Simulation summary

* HfZrTi2N2 (Pm): r²SCAN density of states within about 0.2 eV of the Fermi level 0.440 states/eV per atom, Drude plasma energy (mean over directions) 3.613 eV, resistivity times mean free path, ρλ (mean over directions) 15.12 10⁻¹⁶ Ω m²
* cubic LiTiPdGa (F-43m, cubic): GGA-PBEsol mean electron effective mass 2.42 m_e
* tetragonal HfCuGa5 (P4/mmm, tetragonal): GGA-PBEsol (remark: without LO-TO splitting) highest zone-center phonon frequency 234 cm-1
* rhombohedral In7P2As3Sb2 (R3m, rhombohedral), uniaxial strain ε = -1.5% along [1-100]: GGA-PBEsol (remark: without LO-TO splitting) highest zone-center phonon frequency 305 cm-1
* hexagonal TaNiP (P-6m2, hexagonal): GGA-PBEsol (remark: doubtful) phonon-limited resistivity at 300 K 51.2 μΩ cm
* tetragonal Cs4Sr4AsPBi2 (I4mm, tetragonal): r²SCAN+SOC volume 45.3 Å³/atom
* IrSb (P63/mmc): GGA-PBEsol density of states within about 0.2 eV of the Fermi level 0.487 states/eV per atom, mean Fermi velocity 7.260 10⁵ m/s
* monoclinic Ca4Pt (P2/m, monoclinic): PET-OMat-S (machine-learned potential) lowest optical phonon at the zone centre (negative if imaginary) 66.09 cm⁻¹